{"compound": "K3Na(SeS)(CO3)", "space_group": "P3", "method": "r2SCAN", "crystal density [g/cm3]": 2.32, "formation energy ΔE_cp relative to the most competing phases [meV atom⁻¹]": 46, "atomization energy per atom [eV per atom]": 4.07}
{"compound": "ZnFeOCl₃", "space_group": "P2₁", "method": "r2SCAN+U+rVV10", "crystal density [g/cm3]": 2.95, "formation energy ΔE_cp relative to the most competing phases [meV atom⁻¹]": 82}